DFT results

Fe3 Ni3 O8 (space group Imm2, no. 44) was studied in HSE06 hybrid DFT, where its electronic band gap at the HSE06 level equals 1.70 eV.